MnCo₃ [Pm-3m] / r2SCAN meta-GGA (remark: without LO-TO splitting) / ω_max(Γ): 309 1/cm
Cd₃Hg₃Se₅Te [P3m1], -1.5% biaxial strain in the (10-10) plane, other dimensions held / Stillinger-Weber (force field) (remark: without LO-TO splitting) / ω_max(Γ): 258 1/cm